Formula, Method, Remark, "Adsorption energy at the step's foot, from the free atom (negative if bound) [eV]"
single Ir adatom at an A-type step on Ir(111) with Ni in every other edge site, r2SCAN+rVV10, "this method missed its lab check on metal adatoms; the adatom is metastable, as it's lower once it enters or rearranges the surface; the slab's magnetism may be an artefact; the added element's arrangement is assumed", -6.950
"Cu/Cu(111), single adatom at a B-type step", RPBE, the same calculation in r2SCAN+rVV10 missed its lab check on metal adatoms, -2.826
"a single Rh adatom at a B step (with a triangular microfacet), with Si in every second site of its edge, of Rh(111)", r2SCAN+rVV10, this method missed its lab check on metal adatoms; the slab's magnetism may be an artefact; the added element's arrangement is assumed, -5.347
"single Mo adatom at an Ni-substituted close-packed step of Mo(110), with every second edge atom replaced by Ni", DFT (PBEsol), "the same calculation in r2SCAN+rVV10 missed its lab check on metal adatoms; the adatom is metastable, as it's lower once it enters or rearranges the surface; the added element's arrangement is assumed", -6.550